First-principles data

Co₂Ir₃W, (110)-cut slab, around 8 Å in thickness, indices relative to the ordered structure's axes, outermost Co exchanged for Cu; BEEF-vdW (remark: doubtful); electron work function: 5.05 eV
tetragonal PdRh₄Ti₅ (101) (space group P4/mmm, No. 123), thickness t = 11.5 Å; r2SCAN; electron work function: 3.83 eV
Bi₂In₃Ba₂, (100)-cut slab, ~12 Å thick, indexed on the ordered crystal's axes; HSE06 (remark: doubtful: this k-mesh is coarse for a metal); electron work function: 3.23 eV
RuNb₈, (101)-cut slab, ~9 Å thick ({310} of the parent cubic lattice), outermost Nb replaced by Hf; HSE06; electron work function: 3.30 eV
HfOsAs (space group P-62m), (10-10) surface, 22.5 Å film; PBEsol; electron work function: 3.93 eV
Ba2TaAs3, (100) film, about 13 Å thick (on the ordered crystal's own axes), with Bi for the outermost As; BLYP; electron work function: 2.37 eV
orthorhombic Ga₂PtMgSr (100) (space group Imm2, No. 44), thickness t = 8.7 Å; PBEsol; electron work function: 3.66 eV
MnIr2Ni6 (space group P-1), (001) surface, 5.4 Å film; PBEsol (remark: not the ground state); electron work function: 4.63 eV
rhombohedral AlZn₂AgSc₄ (101̄0) (space group R3̄m, No. 166), thickness t = 6.8 Å; r2SCAN+SOC; electron work function: 3.45 eV
tetragonal PtPdCaGe₂ (100) (space group I4̄m2, No. 119), thickness t = 4.3 Å; optB88-vdW; electron work function: 4.09 eV
RhPd4Ni4, (100) film, about 8 Å thick (on the ordered crystal's own axes), with Au for the outermost Ni; BEEF-vdW; electron work function: 5.30 eV
tetragonal MoTa₄ (101) (space group I4/mmm, No. 139), thickness t = 9.5 Å; LDA; electron work function: 3.36 eV